Simulation summary

At the DFT-PBEsol level, a (11-20)-oriented MgZn4S4Te surface in R3m, #160 (3.9 Å thick) shows a surface energy of 0.34 J m-2.

According to HSEsol, the (001) surface of CaMg3Zn in P21/m (7.8 Å film) (remark: doubtful: it includes the strain energy of another functional's geometry) has a surface energy of 0.71 J m-2.

According to DFT-PBEsol, a (11-20)-oriented Ta4C2SbAs surface in P-6m2, #187 (5.0 Å thick) has a surface energy of 2.31 J m-2.

According to PET-OMat-S (machine-learned potential), a (100)-oriented intermetallic Rh3Cu surface in I4/mmm, #139 (3.7 Å thick) has a surface energy of 2.07 J m-2.

At the DFT-HSE06 level, a (010)-oriented intermetallic LaAu6 surface in C2/c, #15 (7.8 Å thick) (remark: doubtful: it includes the strain energy of another functional's geometry) shows a surface energy of 0.91 J m-2.

At the SevenNet-l3i5 (machine-learned potential) level, a (11-20)-oriented intermetallic CoPd2Ni4 surface in R3m, #160 (6.4 Å thick) shows a surface energy of 1.87 J m-2.

According to PET-OMat-S (machine-learned potential), the (010) facet of nickel zirconium germanide Ni2Zr3Ge4 in C2/m, #12 (6.0 Å thick) has a surface energy of 1.45 J m-2.

According to DFT-r2SCAN, the (10-11) surface of RhPt2Al4 in R-3m (10.8 Å film) has a surface energy of 1.82 J m-2.

At the DFT-HSE06 level, the (100) facet of hafnium ruthenium silicide Hf2RuSi2 in P4/mbm, #127 (12.5 Å thick) (remark: doubtful: it includes the strain energy of another functional's geometry) shows a surface energy of 2.54 J m-2.

According to DFT-PBEsol, the (010) facet of barium gallium tin antimonide BaGaSnSb3 in P2_1/m, #11 (4.5 Å thick) has a surface energy of 0.32 J m-2.

At the PET-MAD-S 1.6 (machine-learned potential) level, a (101)-oriented intermetallic Nb2Rh surface in I4/mcm, #140 (8.0 Å thick) shows a surface energy of 2.42 J m-2.

According to DFT-PBEsol, a (110)-oriented intermetallic AuAgIn surface in I4mm, #107 (10.1 Å thick) has a surface energy of 0.57 J m-2.